Simulation summary

| Compound | Symmetry | System | Theory | Remark | Result |
|---|---|---|---|---|---|
| LiAg3Ge2O6 | P21 | - | PBEsol | - | polycrystalline shear modulus in the Voigt-Reuss-Hill approximation 19.79 GPa; Young's modulus E in the Hill approximation 54.80 GPa; maximum zone-centre phonon frequency ω_max of the modelled cell 778.3 cm-1; polycrystalline Poisson's ratio ν (Hill average) 0.384; polycrystalline longitudinal sound velocity 4.207 km s⁻¹; shear sound speed (polycrystalline) 1.823 km s⁻¹ |
| Ir₄Sb₄Se₃S | R3 | at the lattice parameters of Ir₄Bi₄Se₃S | r²SCAN | without LO-TO splitting | ω_max(Γ) 304 cm-1 |
| Cs₂Sr₂PBi | P4mm | - | r2SCAN+D3(BJ) | - | maximum zone-centre phonon frequency ω_max of the modelled cell 194.4 cm-1 |
| BeCdGe₂P₄ | I4̄ | - | MACE-MPA-0 (machine-learned potential) | - | lowest optical phonon frequency at Γ (imaginary shown as negative) 73.70 cm-1 |
| Zn₂CdHgS₃Se | Pm | (001) biaxial strain, ε∥ = +2.4%, ε⊥ = 0 | HSE06 | - | computed minimum direct band gap 1.419 eV; strain energy per atom 11.52 meV atom⁻¹; average in-plane normal stress (+ tensile, − compressive) 3.112 GPa |
| Al₄Sn | I4/m | - | HSE06 | - | DOS within ~0.2 eV of EF 0.394 states/eV per atom |
| In₃Al₄P₇ | R3m | - | PBEsol | - | formation energy from the elements -0.4 eV/atom |
| CdHgO₂ | Pmmn | - | rVV10 | - | formation energy from the elements -0.7 eV/atom |